HSE06 on r2SCAN geometries gives an O atom (bonded to 2 In and 1 Ga; to 1 In and 2 Ga without the defect; 3.24 Å from the defect) at an O vacancy with two H 3.9 and 4.1 Å away (charge 0; as two H on metals; the missing O was bonded to 3 Ga; the metals nearest to the vacant site are Ga at 2.1 Å, Ga at 2.1 Å, Ga at 2.8 Å, Ga at 2.9 Å and Ga at 2.9 Å) in indium gallium oxide (amorphous, 1 In per 5 Ga) (remark: such values missed their lab check; a learned potential made the glass; includes a lasting rearrangement of the glass) a quadrupole coupling C_Q of ¹⁷O of 5.10 MHz.
DFT-r2SCAN gives an O atom (bonded to 4 In; 3.36 Å from the defect) at an O vacancy (charge 0; the missing O was bonded to 4 In; nearest metals In at 2.0 Å, In at 2.1 Å, In at 2.3 Å, In at 2.8 Å and In at 3.4 Å) in In₂O₃ in the amorphous phase (remark: such values missed their lab check; a learned potential made the glass; the structure isn't a minimum in HSE06; it may ionize in a larger cell) a quadrupole coupling C_Q of ¹⁷O of -1.52 MHz and a field-gradient asymmetry η of 0.86.